Formula & Space group & System & Theory & Remark & Surface energy [J m⁻²] \\
\hline
hexagonal Sc₂Zn₃Al & P6₃/mmc & (101̄0) face, 4.5 Å thin film & DFT (PBEsol) & - & 1.48 \\
tetragonal ZrTa₂N & P4/nmm & (100) face, 9.9 Å thin film & hybrid DFT (HSE06) & doubtful: it includes the strain energy of another functional's geometry & 2.66 \\
tetragonal Pb₄SSe₂Te & P4/mmm & (110) face, 12.3 Å thin film & DFT (PBEsol) & - & 0.13 \\
SnGeTe3 & Ima2 & (010) surface, 18.9 Å film & MACE-MPA-0 (machine-learned potential) & - & 0.10 \\
rhombohedral Cu₆Zn & R3̄ & (101̄1) face, 12.7 Å thin film & hybrid DFT (HSE06) & doubtful: it includes the strain energy of another functional's geometry & 1.58 \\
rhombohedral Ti₃Mo₃Al₂ & R32 & (101̄0) face, 10.2 Å thin film & SevenNet-0 (machine-learned potential) & - & 2.07 \\
tetragonal V₂Pt & I4/mmm & (110) face, 9.3 Å thin film & MEAM (force field) & - & 2.65 \\
cubic MnRhCoZn & F4̄3m & (110) face, 4.1 Å thin film & hybrid DFT (HSE06) & doubtful: it includes the strain energy of another functional's geometry & 1.19 \\
orthorhombic LaFeSi₂ & Cmcm & (001) face, 8.0 Å thin film & MACE-MPA-0 (machine-learned potential) & - & 1.36 \\
trigonal SrLaIr₂Ga₂ & P3̄m1 & (112̄0) face, 4.3 Å thin film & hybrid DFT (HSE06) & doubtful: it includes the strain energy of another functional's geometry & 0.92 \\
hexagonal Y₃NiAl₃Ge₂ & P6̄2m & (101̄0) face, 17.9 Å thin film & vdW-DF & doubtful: it includes the strain energy of another functional's geometry & 1.04 \\
Cs2In2As2O & C2/m & (010) surface, 10.8 Å film & DFT (PBEsol) & - & 0.48 \\